* cubic Sc2O3 (Ia-3), N on O's site, charge -1, atom: O with 4 Sc at 2.06 to 2.17 Å, 2.8 Å from the defect: PBEsol ΔSCF on r²SCAN geometries (remark: such values missed their lab check) O 1s core-level shift relative to the perfect crystal -0.32 eV
* a-InGaZnO4, O atom (neighbours Ga at 1.89 Å (which has 4 O), Zn at 1.96 Å (4 O), Zn at 1.99 Å (4 O), Zn at 2.00 Å (4 O)), quenched, defect-free, sample ID 6: HSE06 ΔSCF on r²SCAN geometries (remark: not checked against measurements; a learned potential made the glass) O 1s binding energy relative to the average for oxygen in the defect-free film 0.88 eV
* Si(100)-(2×1), with one Cl on each dimer atom, O atom (bonded to Ru, and to Si of the surface; one of 2 alike) of intact adsorbed RuO4, coverage 0.85 per nm²: HSE06 ΔSCF on r²SCAN+rVV10 geometries (remark: not checked against measurements; at best metastable, as a reacted form is lower; a bond of the surface opens; less sure, as electrons probably drifted into a level that the hole pulls down) O 1s binding energy shift relative to O bonded to Ru in gas-phase RuO4 -2.96 eV
* alpha-quartz silicon dioxide (No. 154), Na–Ge complex (Na_{i}–Ge_{Si}), charge +1, atom: O with 1 Si at 1.64 Å, 1 Ge at 1.76 Å and 1 Na at 2.39 Å, 1.8 Å from the defect: HSE06 ΔSCF on r²SCAN geometries (remark: such values missed their lab check) O 1s core-level shift relative to the perfect crystal 1.03 eV
* monoclinic HfO2(010) sandwiched between TiN(001) electrodes with an excess of 3.7 O atoms/nm², O atom (bonded to 1 Al at 1.87 Å, 2 Hf at 2.08 to 2.56 Å and 1 Ti at 2.08 Å; bonded to the added Al; 2.0 Å into the monoclinic HfO2(010) from the electrode's outer plane) at Al on N's site (2.4 Å into the monoclinic HfO2(010) from the electrode's outer plane) in a stack: PBEsol ΔSCF on r²SCAN geometries (remark: atoms' shifts narrowly missed their lab check; one small model of the interface; includes a wider rearrangement of the stack; atoms move off their sites; the shift's zero is unsure by a few tenths of an eV) oxygen 1s core-electron binding energy relative to its average between 3 and 5.5 Å from the metal in defect-free monoclinic HfO2(010) 0.26 eV, O 1s initial-state BE shift relative to the average for atoms between 3 and 5.5 Å from the metal in pristine monoclinic HfO2(010) 0.53 eV, O 1s final-state shift relative to the mean line of defect-free monoclinic HfO2(010) between 3 and 5.5 Å from the metal -0.27 eV
* baddeleyite-type hafnia, Se incorporated on the O sublattice (SeO), charge 0, on the O site with 3 Hf at 2.04 to 2.14 Å, atom: O with 3 Hf at 2.03 to 2.29 Å, 2.8 Å from the defect: PBEsol ΔSCF on r²SCAN geometries (remark: such values missed their lab check) ΔE_B(O 1s) relative to the same site in the perfect lattice -0.36 eV, O 1s core-level shift with respect to the site-averaged pristine bulk value -0.60 eV
* (110) GaAs capped with HfO2, O atom (bonded to 1 Ga at 1.82 Å and 1 Hf at 1.89 Å with an angle of 149°; at the interface) in a stack: r²SCAN ΔSCF on HSE06 geometries (remark: atoms' shifts narrowly missed their lab check; one small model of the interface) O 1s chemical shift from the average binding energy in the bulk-like region of the amorphous HfO2 -1.40 eV
* Ga-Zn-O in the amorphous phase (Ga:Zn at. ratio 1:1), O atom (neighbours Ga at 1.88 Å (which has 4 O), Ga at 1.92 Å (4 O), Ga at 1.98 Å (4 O); 1.92 Å from the defect) at an O vacancy (charge +2; the missing O was bonded to 2 Ga and 2 Zn; nearest metals Ga at 1.8 Å, Ga at 2.4 Å, Zn at 2.5 Å, Zn at 2.8 Å and Zn at 2.8 Å): HSE06 ΔSCF on r²SCAN geometries (remark: not checked against measurements; a learned potential made the glass; includes a lasting rearrangement of the glass; without the cell's charged background, about 0.2 eV higher per unit of positive charge) O 1s binding energy relative to the average for oxygen in the defect-free film 1.06 eV